Simulation summary

With scalar-relativistic r2SCAN, we obtain for the isolated neutral Ga–Hf diatomic system (spin-polarized (unrestricted), lowest state found) an expectation value of the total spin-squared operator S² at r = 1.4 Å of 0.78, an expectation value of the total spin-squared operator S² at r = 1.5 Å of 0.78, an expectation value of the total spin-squared operator S² at r = 1.6 Å of 0.79, an expectation value of the total spin-squared operator S² at r = 1.8 Å of 0.81, an expectation value of the total spin-squared operator S² at r = 2 Å of 1.25 and an expectation value of the total spin-squared operator S² at r = 2.2 Å of 1.11.
With ωB97M-V//r2SCAN+rVV10, we obtain for the reaction O-H* + Ru(tmm)(CO)3 → O-Ru(CO)3(tmm·H)* (Ru(tmm)(CO)3 = tricarbonyl(trimethylenemethane)ruthenium) at a full inhibitor layer of bis(dimethylamino)dimethylsilane (bound by SiMe2(NMe2)2 + H* → SiC4H12N* + C2H7N; 2.0 per nm²), less one molecule per cell, on amorphous TiO2 with 4.1 OH per nm² (1.46 nm² cell) (remark: not checked against measurements; one patch of a glass that a learned potential made) a transition-state energy referenced to the reactants at infinite separation of 0.60 eV, an activation energy from the adsorbed state of 1.47 eV and a reaction energy from the separated reactants to the adsorbed products of -0.85 eV.
Calculations on an Al(C)-As(C) pair in cubic diamond (C) (energetically preferred configuration in each charge state) with r²SCAN (remark: the pair may not be bound) yield a (+2/+1) level relative to the valence band maximum of 0.06 eV, a dε(+2/+1)/dP, referenced to the VBM of 7 meV/GPa and a ∂(E_CBM − ε(+2/+1))/∂P of -2 meV/GPa.
With rev-vdW-DF2, we obtain for Ta_6 on clean α-Al₂O₃(0001) (best structure from the search, no reaction with the substrate) (remark: the same calculation in r2SCAN+rVV10 missed its lab check) a −E_form per atom of the adsorbed cluster, relative to isolated adatoms (positive = stable) of 2.32 eV, a binding energy of one atom to the rest of the adsorbed cluster, relative to an isolated adatom (positive if bound) of 2.69 eV, a ΔE per atom relative to bulk metal of 2.18 eV, an average binding energy per atom of the supported cluster, free-atom reference (positive = bound) of 6.07 eV, a dissociation energy into adsorbed 4-atom and 2-atom clusters of 3.80 eV and a dissociation energy into adsorbed 3-atom and 3-atom clusters of 3.71 eV.
With optB88-vdW//rev-vdW-DF2, we obtain for CH₃CH₂C adsorbed on the (010) surface of ScSi with mixed Sc/Si termination (lattice parameters c < a < b) (remark: the same calculation in rev-vdW-DF2 missed its lab check; the program warned about an electronic state) a formation energy (reference species: CH₄(g), H₂(g)) of 2.48 eV.
With rev-vdW-DF2, we obtain for CH₂C(CH)N adsorbed on the Si-terminated (101̄1) surface of hexagonal MoSi₂ a carbon–nitrogen bond length in the adsorbate of 1.35 Å.
With detailed balance with unit sticking on r2SCAN+rVV10//rev-vdW-DF2, we obtain for Ni/Si-terminated NiSi(111) with adsorbed CH₃CH(CH₃)NCHCHNC(CH₂)CH₃ (remark: the same calculation in rev-vdW-DF2 missed its lab check on binding energies) a desorption rate constant at 200 °C, log10(k/s⁻¹) of -28.8, a desorption rate constant at 300 °C, log10(k/s⁻¹) of -20.1 and a desorption rate constant at 400 °C, log10(k/s⁻¹) of -14.0.
Calculations on the isolated neutral Ne–Ga diatomic system (spin-polarized (unrestricted), lowest state found) with scalar-relativistic r2SCAN yield a number of excess majority-spin electrons at a distance of 1.6 Å of 1, a number of excess majority-spin electrons at a distance of 1.8 Å of 1, a number of excess majority-spin electrons at a distance of 2 Å of 1, a number of excess majority-spin electrons at a distance of 2.2 Å of 1, a number of excess majority-spin electrons at a distance of 2.4 Å of 1 and a number of excess majority-spin electrons at a distance of 2.6 Å of 1.
Calculations on the gas-phase dissociation NiCp(OH)⁺ → NiCp⁺ + OH with ωB97M-V//ωB97X-D3(BJ) (remark: not checked against measurements; spin-contaminated) yield a dissociation energy at 0 K of 2.66 eV.
With r2SCAN-D4//ωB97X-D3(BJ), we obtain for the gas-phase dissociative ionization e⁻ + (SiH2O)3 → H5O3Si3 (SMILES O1[SiH]O[SiH2]O[SiH2]1) + H⁺ + 2 e⁻ (parent molecule: cyclotrisiloxane) (remark: not checked against measurements) a minimum energy thermochemically required for the reaction at 0 K of 17.42 eV.
With r²SCAN, we obtain for a Si dangling bond (backed by three Si) near the interface of Si2N2O on Si(001) (1.0 Å into the Si from interface 2, Fermi level at the VBM of Si, against H2 molecules) (remark: one site in one model; not checked against measurements) a defect formation energy from the H-passivated site, charge state +1 of 1.25 eV, a defect formation energy from the H-passivated site, charge state 0 of 0.98 eV and a defect formation energy from the H-passivated site, charge state -1 of 1.65 eV.
Calculations on the gas-phase ion-pair formation e⁻ + AlMe2(hfac) → AlMe2⁺ + hfac⁻ + e⁻ (hfac: hexafluoroacetylacetonato) with B2GP-PLYP-D3(BJ)//ωB97X-D3(BJ) (remark: not checked against measurements) yield a minimum energy thermochemically required for the reaction at 0 K of 8.08 eV.
Calculations on the isolated neutral C–Cr diatomic system (pair energy minus the sum of the isolated-atom energies, lowest state found) with scalar-relativistic CCSD(T) (remark: not checked against measurements) yield an interatomic potential at 0.1 Å of 10412.2 eV, an interatomic potential at 0.125 Å of 7286.8 eV, an interatomic potential at 0.15 Å of 5343.8 eV, an interatomic potential at 0.2 Å of 3101.2 eV, an interatomic potential at 0.25 Å of 1922.6 eV and an interatomic potential at 0.3 Å of 1261.2 eV.
With transition-state theory with Eckart tunneling on PBE0-D3(BJ)//ωB97X-D3(BJ), we obtain for the abstraction reaction Al(CH₃)₃ + CH₃ → Al(CH₂)(CH₃)₂ + CH₄ in the gas phase a common logarithm of the high-pressure limiting rate coefficient in cm³ molecule⁻¹ s⁻¹ at 100 °C of -16.1, a common logarithm of the high-pressure limiting rate coefficient in cm³ molecule⁻¹ s⁻¹ at 200 °C of -15.4, a common logarithm of the high-pressure limiting rate coefficient in cm³ molecule⁻¹ s⁻¹ at 300 °C of -14.9 and a common logarithm of the high-pressure limiting rate coefficient in cm³ molecule⁻¹ s⁻¹ at 400 °C of -14.5.
Calculations on an ordered monolayer of the thiol C12H10S (R-SH → RS* + ½ H2, R = biphenyl-4-yl) on pristine Ru(0001) (surface density 3.97 molecules per nm², 2 in each cell) with BEEF-vdW on rev-vdW-DF2 geometries (remark: this kind of calculation missed its lab check; such changes were mostly too negative) yield a ΔWF upon coating of -1.67 eV.
Calculations on the gas-phase reaction Ti(NMe2)3(OH) → Ti(NMe2)3 + OH with CCSD(T)//PBE0-D3(BJ) (remark: not checked against measurements) yield a bond dissociation energy at 298 K (as an enthalpy) of 496.6 kJ mol⁻¹.